| Crystal | Space group | System | Theory | Remark | Result |
|---|---|---|---|---|---|
| RbMnO2 (rubidium manganese oxide) | P-1, #2 | point defect V_Rb^{0} (7-fold site), 24-atom cell, from the pure elements | HSE06 | not the ground state | defect formation enthalpy ΔHf 2.38 eV |
| Hf2TiSnS8 (hafnium titanium tin sulfide) | C2/m, #12 | ultrathin sheet, 1 layer | r2SCAN | - | valence band maximum below the vacuum level 6.69 eV |
| intermetallic BaSrMg5Ag5 | Pmmm, #47 | - | SevenNet-0 (machine-learned potential) | - | atomic volume 24.4 Å3/atom |
| Ag8P | I4/mmm | - | OFR2 | - | computed Eg 0.00 eV |
| MoVS3Se | Pm, #6 | ultrathin sheet, 2 layers | r²SCAN+D3(BJ) | - | cleaving energy 0.49 J m⁻² |
| niobium oxide dibromide | - | vanadium replacing niobium in a sheet, 1 in 8 | r²SCAN+SOC | - | computed widest DOS gap near the Fermi level EF 1.188 eV; computed E_gap (HOMO-LUMO) 1.188 eV |
| ordered CuAl0.5Ga0.5O2 | Imm2, #44 | - | SevenNet-l3i5 (machine-learned potential) | - | transverse wave speed cT in a polycrystalline solid 3.353 km/s; ΘD (elastic) 506.6 K |
| As2Sb2Te2Se | P21/m, #11 | - | HSE06 | doubtful: it includes the strain energy of another functional's geometry | enthalpy of mixing ΔH_mix from the R-3m end members As2Sb2Te3 and As2Sb2Se3 13.47 meV/atom |
| As10Te3 | R-3m, #166 | point defect As_i^{0}, 52-atom cell | LDA | - | average DOS within approximately ±0.4 eV of the Fermi level 0.275 states/eV per atom |
| intermetallic VCo3 (0001) surface | P63/mmc, #194 | 6.0 Å film | PBEsol+DMFT | - | largest persistent d-electron local moment in the paramagnet 0.477 μ_B; highest instantaneous on-site magnetic moment of the d electrons 1.938 μ_B; m*/m_band 1.728 |
| NaH2I | P21/m, #11 | point defect Te_I, 1 in 8 | r²SCAN+D3(BJ) | - | M_tot per cell 1 μ_B; maximum atom-resolved spin moment 0.450 μ_B |
| ordered In0.6Ga0.4As0.4P0.2Sb0.4 | C2, #5 | - | GAM | - | enthalpy of mixing ΔH_mix from the I-4m2 end members In3Ga2As3Sb2 and In3Ga2P3Sb2 3.340 meV/atom |
| NaSnF2Cl | P21/m, #11 | - | PBEsol | - | atomic volume 19.0 Å3/atom |
| intermetallic TaRu2Fe | Fm-3m, #225 | point defect Fe_Ta^{0}, 32-atom cell | r2SCAN | doubtful: two programs disagree under PBEsol | average DOS within approximately ±0.4 eV of the Fermi level 0.436 states/eV per atom |
| Pt4Ag | C2/m | - | TM | - | average DOS within approximately ±0.4 eV of the Fermi level 1.174 states/eV per atom |
| intermetallic Ti2Mo6Al | C2/m, #12 | - | EAM (force field) | - | polycrystalline shear modulus in the Voigt-Reuss-Hill approximation 78.66 GPa; VRH-averaged elastic modulus E 203.8 GPa; isotropic Poisson ratio (VRH) 0.295; polycrystalline longitudinal sound velocity 5.859 km/s; transverse wave speed cT in a polycrystalline solid 3.157 km/s; ΘD (elastic) 413.6 K |